1. a-Ga2O3, Ga atom (bonded to 4 O at 1.83 to 1.91 Å) (the higher in coupling of 2 such), sample 5, generated by quenching, no defect introduced: r²SCAN (remark: such values missed their lab check; a learned potential made the glass) NQCC C_Q for Ga-71 15.3 MHz, EFG asymmetry parameter η 0.18
2. CF3CHO adsorbed on Ir(111) precovered with 3.9 N per nm², 1.03 nm² cell: RPBE//rev-vdW-DF2 (remark: the same calculation in rev-vdW-DF2 missed its lab check on clean surfaces) adsorption energy (negative values indicate binding) 0.32 eV, ΔE_ads relative to the clean surface (positive = weaker adsorption) 0.35 eV
3. the reaction SiH4* + I* → SiH3* + HI* on Si-terminated Mo3Si(110) precovered with 5.9 I per nm², 1.35 nm² cell: optB88-vdW//rev-vdW-DF2 (remark: the same calculation in rev-vdW-DF2 missed its lab check on clean surfaces' barriers; an adsorbed state may be short-lived) reverse activation barrier from the separately adsorbed products 0.64 eV
4. reaction Ru(CH2CHCHCH2)(PhEt)* + O* → Ru(cyclo[C(CHCH3)CHCHCHCHCH])(CH2CHCHCH2)* + OH* on Ru(0001) precovered with 5.0 O per nm², 1.59 nm² cell, PhEt: ethylbenzene: RPBE//rev-vdW-DF2 (remark: a pose with a barely broken bond is lower; an adsorbed state may be short-lived) E_act vs. separately adsorbed reactants 0.97 eV
5. reaction Ti(C6H6)2* → Ti(cyclo[CCHCHCHCHCH])(C6H6)* + H* on Si/Ti-terminated C54-TiSi2(131) (axes a < b < c): harmonic transition-state theory on rev-vdW-DF2 (remark: this method missed its lab check on barriers; the barrier may be too low, as DFT didn't follow the whole path) log10 of the forward rate constant in s⁻¹ at 200 °C 7.1, log10 of the forward rate constant in s⁻¹ at 300 °C 7.8, log10 of the forward rate constant in s⁻¹ at 400 °C 8.4, log10 k_b (s⁻¹ per site, unit coverages) at 300 °C -6.1, log10 of the reaction probability per gas-surface collision at 300 °C 0.0
6. CpMo(CO)2(allyl) + SiH(CH3)3 → CpMo(CO)2H + Si(CH2CHCH2)(CH3)3 exchange in the gas phase: ωB97X-D3(BJ) interatomic distance R(Mo-H) of the newly created bond in the first product 1.67 Å, Mayer's bond order for the new molybdenum-hydrogen bond in the first-listed product 0.80, Hirshfeld partial charge on the Mo atom of the first product 0.36 e, r_Si–C (new bond in product 2) 1.89 Å, Si–C Mayer bond order in the second product (new bond) 1.03, Si Hirshfeld charge (product 2) 0.39 e
7. protonolysis reaction ZrCl4(g) + HBr(g) → ZrBrCl3(g) + HCl(g): ωB97M-V//ωB97X-D3(BJ) κ_Eckart (highest TS, 100 °C) 1.1, κ_Eckart (highest TS, 200 °C) 1.1, κ_Eckart (highest TS, 300 °C) 1, κ_Eckart (highest TS, 400 °C) 1
8. an N dangling bond (backed by two Ga and one Al) with added H near the interface of Si3N4 on the polar faces of Al0.25Ga0.75N, 1.1 Å into the Al0.25Ga0.75N from interface 2, the N face, (000-1), of Al0.25Ga0.75N against Si3N4: r²SCAN (remark: one site in one model; shallow levels aren't counted; a lower structure may be missing) charge state with the lowest formation energy at every Fermi level in the Al0.25Ga0.75N gap 0.00 e